* beryllium yttrium chromium sulfide (BeY3CrS7) in No. 173, P at the S position (site 2 of 3), 1 of 14 replaced: r2SCAN+rVV10 (remark: not the ground state) net spin moment of the cell 5 μB, largest spin moment on one atom 2.757 μB
* Ba2In5AlGa2 intermetallic in No. 115: PET-OMAD-S (machine-learned potential) energy of mixing from Ba2In5Al3 and Ba2In5Ga3 in the P-4m2 structure -5.473 meV/atom